[r²SCAN+rVV10 on rescaled rev-vdW-DF2 geometries] outdiffusion of fluorine at the TaSi2(10-12) surface with Si termination, 4.9 F/nm² adlayer (5/cell), weakest-bound atom, 2.15–4.3 Å deep → subsurface ≤ 2.15 Å deep, most stable site of each range, rest on the surface (remark: not checked against measurements; a host atom moved far off its site; a lower route may have been missed; the saddle leads to a state with a displaced host atom; not the effective barrier, as the route passes a lower minimum that would trap the atom): transition-state energy relative to the initial state, excluding zero-point energy = 0.88 eV
[RPBE on rescaled rev-vdW-DF2 geometries] nitrogen in-diffusion at the stepped Ru(10-15) surface, N coverage 4.9 nm⁻² (5 per cell), least strongly bound atom, lowest-energy subsurface site at depth ≤ 2.15 Å → lowest-energy site at depth 2.15–4.3 Å, others stay on the surface (remark: not checked against measurements; not the effective barrier, as the route passes a lower minimum that would trap the atom): transition-state energy relative to the initial state, excluding zero-point energy = 2.32 eV
[r²SCAN+rVV10 on rescaled rev-vdW-DF2 geometries] B migration toward the Al/Co-terminated (110) face of CoAl from just beneath it, boron at 1.5 atoms per nm², moving from its lowest energy minimum at depths of 2.15 to 4.3 Å to its lowest at depths up to 2.15 Å (remark: not checked against measurements; the slab may have a lower magnetic state; a whole plane shifted sideways, so it may depend on the slab's size; not the effective barrier, as the route passes a lower minimum that would trap the atom): transition-state energy relative to the initial state, excluding zero-point energy = 0.63 eV